Simulation summary

transition-state theory on r2SCAN+rVV10 predicts that the reaction Hf(NMe2)4 → Hf(NMe2)3* + NMe2* (Hf(NMe2)4 = tetrakis(dimethylamido)hafnium) at a full inhibitor layer of butanethiol (bound by BuSH → C4H9S* + ½ H2; 5.9 per nm²), less one molecule per cell, on bare Cu(100) slab (1.01 nm² supercell, gas pressure 10 Pa) (remark: not checked against measurements; a surface atom is drawn up, over an unknown barrier; from a constrained structure, not a true saddle; its electronic state is in doubt; the final products' energy is unknown; the reference layer relaxed to a lower form; with estimated vibrations) has a log10 of the site-normalised net rate (s⁻¹) at 150 °C, parallel reactions not considered of -51.8, a log10 of the site-normalised net rate (s⁻¹) at 250 °C, parallel reactions not considered of -43.0 and a log10 of the site-normalised net rate (s⁻¹) at 350 °C, parallel reactions not considered of -36.9. transition-state theory on optB88-vdW//r2SCAN+rVV10 predicts that the reaction O-[C3H9Si]* + HfI4 → O-HfI3* + [C3H9Si]I at a full inhibitor layer of (dimethylamino)trimethylsilane (bound by SiMe3(NMe2) + H* → SiC3H9* + C2H7N; 2.5 per nm²) on amorphous HfO$_{2}$ with 6.7 OH per 100 Å² of surface (1.19 nm² supercell, gas pressure 10 Pa) (remark: not checked against measurements; one patch of a glass that a learned potential made; with estimated vibrations) has a log10 of the site-normalised net rate (s⁻¹) at 150 °C, parallel reactions not considered of -13.3, a log10 of the site-normalised net rate (s⁻¹) at 250 °C, parallel reactions not considered of -11.1 and a log10 of the site-normalised net rate (s⁻¹) at 350 °C, parallel reactions not considered of -9.6. HSE06-D3(BJ)//r2SCAN+rVV10 predicts that the reaction Mo(MeCp)(CO)2(NO) → Mo(MeCp)(CO)(NO)* + CO (Mo(MeCp)(CO)2(NO) = dicarbonyl(methylcyclopentadienyl)(nitrosyl)molybdenum) at a full inhibitor layer of acetic acid (bound by AcOH + OH* → C2H3O2* + H2O; 3.4 per nm²) on amorphous SiO$_{2}$ with 4.1 OH per 100 Å² of surface (1.45 nm² surface unit cell) (remark: not checked against measurements; an unconfirmed saddle; one patch of a glass that a learned potential made; the slab has a lower form) has a transition-state energy relative to the separated reactants of 1.28 eV, an energy barrier with respect to the adsorbed state of 2.05 eV and a change in transition-state energy due to the inhibitor (inhibited − uninhibited, most favorable site on each) of 0.50 eV. r2SCAN+rVV10 gives the reaction Mo(cht)(CO)3 → C10H7MoO3* + H* (by C-H scission, on the surface's metal atoms; Mo(cht)(CO)3 = tricarbonyl(cycloheptatriene)molybdenum) at a full inhibitor layer of trimethoxy(propyl)silane (bound by Si(nPr)(OMe)3 → SiC5H13O2* + CH3O*; 1.7 per nm²) on clean TiN(100) (1.78 nm² surface unit cell) (remark: an unconfirmed saddle) a length of the reacting C–H bond in the transition-state structure of 1.99 angstrom, a length of the reacting H–Ti bond in the transition-state structure of 2.44 angstrom and a length of the reacting C–Ti bond in the transition-state structure of 2.12 angstrom. transition-state theory on r2SCAN+rVV10 gives the reaction C2H5S2* → C2H5S* + S* at a full inhibitor layer of 1,2-ethanedithiol (bound by ethanedithiol → C2H5S2* + ½ H2; 3.4 per nm²) on bare W(110) slab (1.48 nm² surface unit cell) (remark: this method missed its lab check on layers' densities and losses; with estimated vibrations) an activation energy of the forward reaction from the local Arrhenius slope at 250 °C of 0.19 eV, a log₁₀(A$_{f}$/s⁻¹) at 250 °C of 13.1, a log10(k$_{f}$/s⁻¹) at 250 °C of 11.3 and a log10(forward TOF / s⁻¹) at 250 °C, without the back reaction of 11.3. transition-state theory on optB88-vdW//r2SCAN+rVV10 gives the reaction HfCp2Me2 → C12H15Hf* + H* (by C-H scission; HfCp2Me2 = bis(cyclopentadienyl)dimethylhafnium) at a full inhibitor layer of (dimethylamino)trimethylsilane (bound by SiMe3(NMe2) → SiC5H14N* + ½ H2; 1.9 per nm²) on bare Ru(0001) (1.57 nm² cell, gas at 10 Pa) (remark: not checked against measurements; assumes that the H is carried off; the inhibitors move aside, over an unknown barrier; with estimated vibrations) a log10 of the site-normalised net rate (s⁻¹) at 150 °C, parallel reactions not considered of -0.4, a log10 of the site-normalised net rate (s⁻¹) at 250 °C, parallel reactions not considered of -1.0 and a log10 of the site-normalised net rate (s⁻¹) at 350 °C, parallel reactions not considered of -1.4. transition-state theory on HSE06-D3(BJ)//r2SCAN+rVV10 predicts that the reaction O-H* + MoCl5 → O-MoCl4* + HCl at a full inhibitor layer of bis(dimethylamino)dimethylsilane (bound by SiMe2(NMe2)2 + H* → SiC4H12N* + C2H7N; 2.0 per nm²) on β-Si$_{3}$N$_{4}$(0001) slab carrying 6.0 OH and 6.0 NH surface groups per nm² (1.50 nm² supercell, gas pressure 10 Pa) (remark: not checked against measurements; the slab has a lower form; with estimated vibrations) has an Arrhenius activation energy of the reaction from the adsorbed state at 400 °C of 2.04 eV, a log10[k(400 °C)/s⁻¹] for the adsorbed precursor state reacting of -3.1 and a log10 of the reaction probability per impingement at T = 400 °C of -16.3.